Calculations on orthorhombic Ir2SnPb (Amm2) with vdW-DF-C09 yield a theoretical band gap of 0.00 eV.

With HSE06, we obtain for RbLiSe (P4/nmm) a theoretical band gap of 3.45 eV.

Calculations on a thin (010)-oriented layer of AgCo2NiF8 (≈10-Å-thick layer, indices in the ordered crystal's lattice basis) with r2SCAN (remark: not the ground state) yield a theoretical band gap of 0.00 eV.

Calculations on monoclinic Fr5Br2I3 (C2/m) with HSE06 yield a theoretical band gap of 4.47 eV.